Simulation summary

At the r2SCAN meta-GGA level, LaAu₂O₄ (C2/c) shows an electron effective mass along b of 5.8 m_e, an electron effective mass at 3° from the c axis of 6.5 m_e and an electron effective mass at 3° from the normal to the bc plane of 7.1 m_e.
At the r2SCAN meta-GGA level, MgNb₄O₁₀ (P1) shows an effective electron mass at 33° to the ab-plane normal of 0.73 m_e, a m_e* at 39° from the (010) plane normal of 1.0 m_e and a conduction-band effective mass at 43° from the a axis of 7.5 m_e.
At the r²SCAN+U+rVV10 level, Ni₃O(OH)₄ (P3̄m1) shows an in-plane (ab) electron effective mass of 0.39 m_e and a conduction-band effective mass along c of 0.42 m_e.
According to r2SCAN meta-GGA, Ba2AgBiO6 (C2/m) has an electron effective mass at 10° from the normal to the bc plane of 0.81 m_e, an electron effective mass along b of 1.6 m_e and an electron effective mass at 10° from the c axis of 2.7 m_e.
At the r²SCAN+rVV10 level, defect chalcopyrite mercury indium selenide shows an in-plane (ab) electron effective mass of 0.11 m_e and a conduction-band effective mass along c of 0.16 m_e.
According to r2SCAN meta-GGA, Ga₇BN₈ (Cm) has an electron effective mass along b of 0.23 m_e, an electron effective mass at 6° from the c axis of 0.24 m_e and an electron effective mass at 6° from the normal to the bc plane of 0.24 m_e.
At the r²SCAN+U level, Ba₂VO₄ (P2₁/c) shows an electron effective mass along b of 3.8 m_e and an electron effective mass along a of 30 m_e.
According to r²SCAN+rVV10, Ba2HI2Cl (P-4m2) has an in-plane (ab) electron effective mass of 0.41 m_e and a conduction-band effective mass along c of 1.2 m_e.
At the r2SCAN meta-GGA level, KCd(NO2)3 (R3) shows an in-plane (ab) electron effective mass of 35 m_e and a conduction-band effective mass along c of 25 m_e.
According to r²SCAN+rVV10, K₂Mg₂InCl₇ (I4/mmm) has an in-plane (ab) electron effective mass of 0.70 m_e and a conduction-band effective mass along c of 3.5 m_e.
At the r²SCAN+rVV10 level, C₁₇H₁₆N₂O₄ (P1̄) shows a conduction-band effective mass at 4° from the a axis of 2.4 m_e and a m_e* at 6° from the (010) plane normal of 20 m_e.
According to r²SCAN+rVV10, C₁₀H₈F₃NO (P1̄) has a m_e* at 11° from [11̄1] of 2.9 m_e, an electron effective mass m_e* (9° off the b-axis) of 3.2 m_e and an electron effective mass at 27° from the normal to the bc plane of 5.6 m_e.
According to r2SCAN meta-GGA, TlRuF6 (R-3m) has an in-plane (ab) electron effective mass of 34 m_e and a conduction-band effective mass along c of 14 m_e.
At the r2SCAN meta-GGA level, Ba2PaOsO8 (P-1) shows an electron effective mass m_e* (7° off the b-axis) of 3.8 m_e, an effective electron mass at 12° to the ab-plane normal of 11 m_e and a conduction-band effective mass at 20° from the a axis of 15 m_e.
At the r²SCAN+rVV10 level, Na₃Sr₃Sb₂P (P6̄2m) shows an in-plane (ab) electron effective mass of 1.1 m_e and a conduction-band effective mass along c of 0.16 m_e.
According to r²SCAN+rVV10, sodium hexachloroniobate (NaNbCl₆) (P2₁/c) has a conduction-band effective mass at 4° from the a axis of 4.9 m_e, an electron effective mass along b of 7.6 m_e and an effective electron mass at 4° to the ab-plane normal of 23 m_e.
At the r²SCAN+rVV10 level, Mg₃In₂F₈ (C2/m) shows a conduction-band effective mass along c of 0.54 m_e, an electron effective mass along b of 0.75 m_e and a conduction-band effective mass along the bc-plane normal of 6.1 m_e.
At the r2SCAN meta-GGA level, GdCoH₆ (R3̄m) shows an in-plane (ab) electron effective mass of 0.74 m_e and a conduction-band effective mass along c of 0.78 m_e.
At the r²SCAN+rVV10 level, K3La2PmTe6 (C2/m) shows an electron effective mass along b of 0.50 m_e, an electron effective mass along a of 0.51 m_e and a conduction-band effective mass normal to the (001) plane of 0.68 m_e.
At the r²SCAN+rVV10 level, LuPSe₄ (P1̄) shows a m_e* at 13° from [110] of 0.48 m_e, a m_e* at 20° from [11̄0] of 0.57 m_e and an effective electron mass at 16° to the ab-plane normal of 2.2 m_e.
At the r²SCAN+rVV10 level, ReH₂Br₆ (P2₁/c) shows an electron effective mass along b of 6.5 m_e and a m_e* at 25° from [101] of 6.7 m_e.
According to r²SCAN+rVV10, Rb3La2HoTe6 (C2/m) has an electron effective mass along b of 0.52 m_e, a conduction-band effective mass at 2° from the a axis of 0.53 m_e and an effective electron mass at 2° to the ab-plane normal of 0.71 m_e.
At the r²SCAN+U level, CsMnP₄O₁₂ (P2₁) shows an electron effective mass along [101] of 11 m_e.
At the r²SCAN+rVV10 level, C₁₃H₁₁NNiO₆ (P1̄) shows an electron effective mass at 21° from the normal to the bc plane of 7.3 m_e, a m_e* at 7° from [11̄1̄] of 13 m_e and a m_e* at 7° from [011̄] of 49 m_e.
According to r2SCAN meta-GGA, La₂PdO₄ (P4/ncc) has an in-plane (ab) electron effective mass of 1.5 m_e.
According to r2SCAN meta-GGA, KLuMo2O8 (P-3m1) has an in-plane (ab) electron effective mass of 1.3 m_e and a conduction-band effective mass along c of 9.8 m_e.
At the r²SCAN+rVV10 level, P₂S₇ (P2₁/c) shows a conduction-band effective mass at 2° from the a axis of 0.79 m_e, an effective electron mass at 2° to the ab-plane normal of 2.3 m_e and an electron effective mass along b of 5.8 m_e.
According to r²SCAN+rVV10, BaCaSbI (R3̄m) has an in-plane (ab) electron effective mass of 0.59 m_e and a conduction-band effective mass along c of 0.69 m_e.
At the r2SCAN meta-GGA level, magnesium metaphosphate (MgP₂O₆) (C2/c) shows a conduction-band effective mass along c of 0.42 m_e, an electron effective mass along b of 0.54 m_e and a conduction-band effective mass along the bc-plane normal of 0.62 m_e.
At the r²SCAN+rVV10 level, BaCuBr₃ (P2₁/c) shows a m_e* at 9° from [101̄] of 0.45 m_e and an effective electron mass m*_e (⊥ to that direction) of 0.42 m_e.
At the r2SCAN meta-GGA level, RbNaCN₂ (P2/c) shows a m_e* at 7° from [101̄] of 0.62 m_e, a m_e* at 15° from [101] of 0.68 m_e and an electron effective mass along b of 0.74 m_e.
At the r²SCAN+rVV10 level, K₂Hg₂Te₂S (C2/m) shows an electron effective mass along b of 0.16 m_e, a conduction-band effective mass along the bc-plane normal of 0.22 m_e and a conduction-band effective mass along c of 2.5 m_e.